Calculated properties

detailed balance with unit sticking on optB88-vdW//rev-vdW-DF2 gives Al(CH2CHCH2)Cl2 adsorbed on Al/Ni-terminated NiAl(110) (remark: the same calculation in rev-vdW-DF2 missed its lab check on binding energies) a log10 k_des (s⁻¹) at 200 °C of -1.5, a log10 k_des (s⁻¹) at 300 °C of 1.9 and a log10 k_des (s⁻¹) at 400 °C of 4.3.
detailed balance with unit sticking on rev-vdW-DF2 gives cyclo-C(CH2CH3)CH2CH2CH2CH_ads at the Ru(10-15) surface (remark: this method missed its lab check on binding energies) a log10 k_des (s⁻¹) at 200 °C of -4.9, a log10 k_des (s⁻¹) at 300 °C of -0.9 and a log10 k_des (s⁻¹) at 400 °C of 1.9.
detailed balance with unit sticking on optB88-vdW//rev-vdW-DF2 gives Ir(CH2CHCH2)3 on the Si-terminated IrSi(011) surface (axes b < a < c) (remark: the same calculation in rev-vdW-DF2 missed its lab check on binding energies) a log10 k_des (s⁻¹) at 200 °C of -5.9, a log10 k_des (s⁻¹) at 300 °C of -1.6 and a log10 k_des (s⁻¹) at 400 °C of 1.3.
detailed balance with unit sticking on r²SCAN+rVV10//rev-vdW-DF2 predicts that SiBrI3 adsorbed on Si-terminated hexagonal MoSi2(10-11) (remark: the same calculation in rev-vdW-DF2 missed its lab check on binding energies) has a log10 k_des (s⁻¹) at 200 °C of 10.5, a log10 k_des (s⁻¹) at 300 °C of 11.6 and a log10 k_des (s⁻¹) at 400 °C of 12.4.
detailed balance with unit sticking on r²SCAN+rVV10//rev-vdW-DF2 predicts that CH3Cl adsorbed on Mo(111) (remark: the same calculation in rev-vdW-DF2 missed its lab check on binding energies) has a log10 k_des (s⁻¹) at 200 °C of 7.8, a log10 k_des (s⁻¹) at 300 °C of 8.9 and a log10 k_des (s⁻¹) at 400 °C of 9.7.
detailed balance with unit sticking on optB88-vdW//rev-vdW-DF2 gives RhCl(PF3)2 on Si-terminated MnP-type RhSi(011), axes b < a < c (remark: the same calculation in rev-vdW-DF2 missed its lab check on binding energies) a log10 k_des (s⁻¹) at 200 °C of -22.7, a log10 k_des (s⁻¹) at 300 °C of -15.6 and a log10 k_des (s⁻¹) at 400 °C of -10.7.
detailed balance with unit sticking on rev-vdW-DF2 predicts that adsorbed SiI4 on Si-terminated TaSi2(10-12) (remark: this method missed its lab check on binding energies; some starts fell apart, so it may be short-lived) has a log10 k_des (s⁻¹) at 200 °C of 8.9, a log10 k_des (s⁻¹) at 300 °C of 10.2 and a log10 k_des (s⁻¹) at 400 °C of 11.1.
detailed balance with unit sticking on optB88-vdW//rev-vdW-DF2 predicts that adsorbed NO on Si-terminated CoSi2(111) (remark: the same calculation in rev-vdW-DF2 missed its lab check on binding energies) has a log10 k_des (s⁻¹) at 200 °C of -0.8, a log10 k_des (s⁻¹) at 300 °C of 2.3 and a log10 k_des (s⁻¹) at 400 °C of 4.4.
detailed balance with unit sticking on r²SCAN+rVV10//rev-vdW-DF2 predicts that adsorbed cyclo[CH(SiCl3)CHCHCHCH] on the Ni-terminated δ-Ni2Si(100) surface (axes b < a < c) (remark: the same calculation in rev-vdW-DF2 missed its lab check on binding energies) has a log10 k_des (s⁻¹) at 200 °C of -6.7, a log10 k_des (s⁻¹) at 300 °C of -2.2 and a log10 k_des (s⁻¹) at 400 °C of 0.8.
detailed balance with unit sticking on RPBE//rev-vdW-DF2 gives HCHO adsorbed on Al/Co-terminated CoAl(110) (remark: the same calculation in rev-vdW-DF2 missed its lab check on binding energies) a log10 k_des (s⁻¹) at 200 °C of 8.4, a log10 k_des (s⁻¹) at 300 °C of 10.0 and a log10 k_des (s⁻¹) at 400 °C of 11.1.
detailed balance with unit sticking on optB88-vdW//rev-vdW-DF2 gives Al(N(CH3)2)2Cp adsorbed on Al-terminated Al3Ti(110) (remark: the same calculation in rev-vdW-DF2 missed its lab check on binding energies) a log10 k_des (s⁻¹) at 200 °C of -7.2, a log10 k_des (s⁻¹) at 300 °C of -2.3 and a log10 k_des (s⁻¹) at 400 °C of 1.1.
detailed balance with unit sticking on optB88-vdW//rev-vdW-DF2 predicts that HCN adsorbed on the Rh (211) facet (remark: the same calculation in rev-vdW-DF2 missed its lab check on binding energies) has a log10 k_des (s⁻¹) at 200 °C of -4.3, a log10 k_des (s⁻¹) at 300 °C of -0.6 and a log10 k_des (s⁻¹) at 400 °C of 2.0.
detailed balance with unit sticking on r²SCAN+rVV10//rev-vdW-DF2 predicts that O2 adsorbed on Si-terminated C49-TiSi2(021) (axes a < c < b) (remark: the same calculation in rev-vdW-DF2 missed its lab check on binding energies; some starts fell apart, so it may be short-lived) has a log10 k_des (s⁻¹) at 200 °C of -12.2, a log10 k_des (s⁻¹) at 300 °C of -7.3 and a log10 k_des (s⁻¹) at 400 °C of -3.8.
detailed balance with unit sticking on rev-vdW-DF2 gives CH3CN adsorbed on Ir(111) (remark: this method missed its lab check on binding energies) a log10 k_des (s⁻¹) at 200 °C of 3.3, a log10 k_des (s⁻¹) at 300 °C of 5.7 and a log10 k_des (s⁻¹) at 400 °C of 7.3.
detailed balance with unit sticking on optB88-vdW//rev-vdW-DF2 predicts that CoH(PF3)4 adsorbed on the Co (0001) facet (remark: the same calculation in rev-vdW-DF2 missed its lab check on binding energies) has a log10 k_des (s⁻¹) at 200 °C of 9.9, a log10 k_des (s⁻¹) at 300 °C of 11.1 and a log10 k_des (s⁻¹) at 400 °C of 12.0.
detailed balance with unit sticking on optB88-vdW//rev-vdW-DF2 predicts that ring-closed C(CH2CH3)(SiI3)CHCHCHCH adsorbed on the silicon-terminated (111) face of NiSi2 (remark: the same calculation in rev-vdW-DF2 missed its lab check on binding energies) has a log10 k_des (s⁻¹) at 200 °C of 7.4, a log10 k_des (s⁻¹) at 300 °C of 9.6 and a log10 k_des (s⁻¹) at 400 °C of 11.1.
detailed balance with unit sticking on optB88-vdW//rev-vdW-DF2 gives CH3CCH adsorbed on the Ni (111) facet (remark: the same calculation in rev-vdW-DF2 missed its lab check on binding energies) a log10 k_des (s⁻¹) at 200 °C of -9.5, a log10 k_des (s⁻¹) at 300 °C of -4.9 and a log10 k_des (s⁻¹) at 400 °C of -1.6.
detailed balance with unit sticking on optB88-vdW//rev-vdW-DF2 predicts that the Si-terminated TiSi(210) slab with TiBr4 adsorbed (bulk axes b < c < a) (remark: the same calculation in rev-vdW-DF2 missed its lab check on binding energies) has a log10 k_des (s⁻¹) at 200 °C of -8.4, a log10 k_des (s⁻¹) at 300 °C of -3.9 and a log10 k_des (s⁻¹) at 400 °C of -0.9.
detailed balance with unit sticking on r²SCAN+rVV10//rev-vdW-DF2 gives SiF4 on CsCl-type RuSi(110) terminated by both Ru and Si (remark: the same calculation in rev-vdW-DF2 missed its lab check on binding energies) a log10 k_des (s⁻¹) at 200 °C of 12.4, a log10 k_des (s⁻¹) at 300 °C of 12.7 and a log10 k_des (s⁻¹) at 400 °C of 12.9.
detailed balance with unit sticking on rev-vdW-DF2 predicts that adsorbed cyclic C(CH3)CH2CH2CH2CH on the Al3Sc(111) surface exposing both Al and Sc (remark: this method missed its lab check on binding energies) has a log10 k_des (s⁻¹) at 200 °C of 10.2, a log10 k_des (s⁻¹) at 300 °C of 11.3 and a log10 k_des (s⁻¹) at 400 °C of 12.0.
detailed balance with unit sticking on r²SCAN+rVV10//rev-vdW-DF2 predicts that Al(hfac)(CH3)2 adsorbed on Al-terminated θ-CuAl2(001) (hfac: hexafluoroacetylacetonate) (remark: the same calculation in rev-vdW-DF2 missed its lab check on binding energies) has a log10 k_des (s⁻¹) at 200 °C of -7.3, a log10 k_des (s⁻¹) at 300 °C of -2.5 and a log10 k_des (s⁻¹) at 400 °C of 0.8.
detailed balance with unit sticking on r²SCAN+rVV10//rev-vdW-DF2 gives N(CH3)3 on Al/Rh-terminated RhAl(110) (remark: the same calculation in rev-vdW-DF2 missed its lab check on binding energies) a log10 k_des (s⁻¹) at 200 °C of 5.6, a log10 k_des (s⁻¹) at 300 °C of 7.5 and a log10 k_des (s⁻¹) at 400 °C of 8.8.
detailed balance with unit sticking on rev-vdW-DF2 predicts that adsorbed AlH(CH3)2 on the Al-terminated γ-TiAl(110) surface (remark: this method missed its lab check on binding energies) has a log10 k_des (s⁻¹) at 200 °C of 1.6, a log10 k_des (s⁻¹) at 300 °C of 4.4 and a log10 k_des (s⁻¹) at 400 °C of 6.3.
detailed balance with unit sticking on rev-vdW-DF2 gives adsorbed Ta[N(CH3)2]5 on the aluminum-terminated (110) surface of Al3Ta (remark: this method missed its lab check on binding energies) a log10 k_des (s⁻¹) at 200 °C of 9.7, a log10 k_des (s⁻¹) at 300 °C of 11.2 and a log10 k_des (s⁻¹) at 400 °C of 12.2.